First-principles data

At the transition-state theory on rev-vdW-DF2//r²SCAN+rVV10 level, the reaction O-H* + Ru(cymene)(chd) → O-Ru(chd)(cymene·H)* (Ru(cymene)(chd) = (1,3-cyclohexadiene)(p-cymene)ruthenium) at a full inhibitor layer of acetic acid (bound by AcOH + OH* → C2H3O2* + H2O; 3.4 per nm²), less one molecule per cell, on non-crystalline SiO₂ with 4.1 surface OH groups per square nanometer (1.45 nm² cell, gas at 10 Pa) (remark: not checked against measurements; an unconfirmed saddle; one patch of a glass that a learned potential made; the slab has a lower form; with estimated vibrations) shows a log10 of the rate constant from the adsorbed state in s⁻¹ at 250 °C of -6.0.
According to transition-state theory on HSE06-D3(BJ)//r²SCAN+rVV10, the reaction N-H* + ZrCp(NMe2)3 → N-Zr(NMe2)3* + CpH (ZrCp(NMe2)3 = (cyclopentadienyl)tris(dimethylamido)zirconium) on a-Si₃N₄ surface bearing 4.3 NH₂ groups and 4.3 NH groups per nm² (1.16 nm² cell, gas at 10 Pa) (remark: r2SCAN+rVV10 missed its lab check on sticking probabilities; its edge-sharing tetrahedra may be unusually reactive; one patch of a glass that a learned potential made; the slab has a lower form; with estimated vibrations) has a log10 of the rate constant from the adsorbed state in s⁻¹ at 250 °C of -3.1.
At the transition-state theory on HSE06-D3(BJ)//r²SCAN+rVV10 level, the reaction AcOH → OAc* + H* (by O-H scission; AcOH = acetic acid) on non-crystalline Al₂O₃ with 7.2 surface OH groups per square nanometer (1.11 nm² cell, gas at 10 Pa) (remark: r2SCAN+rVV10 missed its lab check on sticking probabilities; includes a surface proton's move; one patch of a glass that a learned potential made; the slab has a lower form) shows a log10 of the rate constant from the adsorbed state in s⁻¹ at 250 °C of 10.4.
At the transition-state theory on optB88-vdW//r²SCAN+rVV10 level, the reaction HfCp(NMe2)3 → C11H22HfN3* + H* (by C-H scission; HfCp(NMe2)3 = (cyclopentadienyl)tris(dimethylamido)hafnium) at a full inhibitor layer of benzotriazole (bound by benzotriazole → C6H5N3*; 2.0 per nm²) on bare (110) face of tungsten (1.48 nm² cell, gas at 10 Pa) (remark: not checked against measurements; an unconfirmed saddle; with estimated vibrations) shows a log10 of the rate constant from the adsorbed state in s⁻¹ at 250 °C of -1.6.
According to transition-state theory on ωB97M-V//r²SCAN+rVV10, the reaction [C2H5O]* + Hf(NMe2)4 → NMe2* + [C2H5O]Hf(NMe2)3 (Hf(NMe2)4 = tetrakis(dimethylamido)hafnium) at a full inhibitor layer of ethanol (bound by EtOH + OH* → C2H5O* + H2O; 5.9 per nm²), less one molecule per cell, on non-crystalline HfO₂ with 6.7 surface OH groups per square nanometer (1.19 nm² cell, gas at 10 Pa) (remark: not checked against measurements; a higher saddle may lie on the way; an unconfirmed saddle; one patch of a glass that a learned potential made; with estimated vibrations) has a log10 of the rate constant from the adsorbed state in s⁻¹ at 250 °C of -10.7.
According to transition-state theory on rev-vdW-DF2//r²SCAN+rVV10, the reaction Ru(dmbd)(CO)3 → C9H9O3Ru* + H* (by C-H scission; Ru(dmbd)(CO)3 = tricarbonyl(2,3-dimethylbutadiene)ruthenium) at a full inhibitor layer of ethanol (bound by EtOH → C2H5O* + ½ H2; 5.7 per nm²) on bare (0001) face of ruthenium (1.57 nm² cell, gas at 10 Pa) (remark: not checked against measurements; an unconfirmed saddle; the inhibitors move aside, over an unknown barrier; with estimated vibrations) has a log10 of the rate constant from the adsorbed state in s⁻¹ at 250 °C of -7.5.